Q: What does r2SCAN molecular dynamics give for a recoiling O atom in MgO [Fm-3m] (bonded to 6 Mg, 184-atom cell at 0 K, kicked about 3° off [211], 33° from pointing at a bonded neighbour, on a line that passes 1.1 Å from the Mg atom 1.8 Å ahead, one trajectory after a recoil of 74 eV)?
A: The final N_vac(Mg) is 0.00, the final N_vac(O) is 1, the final N_int + N_off-site + N_antisite is 2, the like-atom replacement count is 1 and the distance between the initial and final positions of the primary knock-on atom (PKA) is 5.1 angstrom.